With PBEsol, we obtain for substitutional Mo on the Al site at the Σ3 (112)[1-10] symmetric tilt grain boundary of CsCl-type IrAl (0.88 nm² per solute atom) (remark: not checked against measurements) an impurity segregation energy at the most favourable site with respect to a substitutional lattice site in bulk IrAl (negative = exothermic) of -1.14 eV.